the reactant complex of the gas-phase abstraction ZrF4 + CH3 → ZrF3 + CH3F, doublet
functional: ωB97X-D3(BJ)
entropy difference ΔS vs. free reactants (298 K, 1 bar): -108.8 J/(mol K)
Zr–C distance for the extra bond between the two reactants: 2.88 angstrom
Mayer bond order of the extra zirconium–carbon bond connecting the two reactant fragments: 0.25
Hirshfeld group charge Q of the atoms originating from the first reactant: -0.15 e
fragment spin population of reactant 1: 0.13